First-principles data

TiV3Ge2Si6 (space group C222, No. 21), spin-orbit: if heavy; linear response in r²SCAN; dimensionless e-ph coupling constant: 0.28
CsIn3F6 (space group Fm-3m, No. 225), (211) face; r²SCAN+rVV10 (remark: perhaps lowered by a distortion); surface formation energy: 0.12 J/m²